(0001) face of beta-Si3N4 carrying 6.0 NH2 sites and 6.0 NH sites per nm², band of the antisymmetric N-H stretch of weakly hydrogen-bonded NH2 bonded to Si (the higher in wavenumber of 2 such; one mode per cell) at the reacting site after the step Mo(CO)6 → Mo(CO)5* + CO, supercell cross-section 1.5 nm²; r2SCAN+rVV10 (remark: such values missed their lab check in r2SCAN+rVV10; the product may have lower forms; rough for a hydrogen-bonded group); anharmonic wavenumber (Morse estimate) 3480 cm-1